PBEsol gives a neutral Hf vacancy (VHf) in C15 HfMo<sub>2</sub> (24-atom cell) a density of states within about 0.4 eV of the Fermi level of 0.794 states/eV per atom.
PBE gives Ge1 Mo1 Si5 W2 (#1) a density of states within about 0.4 eV of the Fermi level of 0.146 states/eV per atom.